1. C₆H₁₄S₂Te (space group P1̄): r²SCAN+rVV10 EFG tensor eigenvalue Vzz for Te -108 ×10²¹ V/m², EFG asymmetry parameter η at the Te site 0.27
2. Sr₄Sb₂O (space group P2₁/m): r²SCAN+rVV10 shifted to the HSE06 gap RI (long-wavelength limit) 2.80, electronic dielectric constant 7.83, 589 nm refractive index 3.38, Δn(λ → ∞) 0.172, birefringence at a wavelength of 589 nm 0.213, threshold energy for direct absorption of 1 per micrometer 1.37 eV
3. beta1-ZnNi (space group P4/mmm): r2SCAN theoretical band gap 0.00 eV
4. KMnH2BP2O9 (space group P21/c): r²SCAN+U density-of-states mass of conduction electrons 0.55 m₀, effective density of states for electrons at T = 300 K 1e+19 per cm³, energy of the next same-spin conduction band above the lowest conduction band 0.48 eV, DOS effective mass m*_DOS (holes) 18 m₀, Nv at 300 K 2e+21 per cm³, separation of the two highest valence bands in the VBM spin channel 0.00 eV
5. V₂Br₅Cl (space group P1): r²SCAN+U+rVV10 net magnetic moment μ 0.00 μB per atom
6. IrYB (space group P6̄m2): r2SCAN R at λ = 450 nm 40 %, R at λ = 550 nm 44 %, R at λ = 633 nm 39 %, R at λ = 650 nm 40 %
7. Pb₃Te₂S (space group Immm): r²SCAN+rVV10 energy above hull (E_hull) 37 meV atom⁻¹, crystal binding energy relative to isolated atoms 3.41 eV atom⁻¹, density 8.00 g cm⁻³, formation energy E_f calculated with spin–orbit coupling (SOC) -0.417 eV atom⁻¹
8. lanthanum oxyorthosilicate (La₂SiO₅) (space group P2₁/c): r2SCAN electron effective mass 24.00 m₀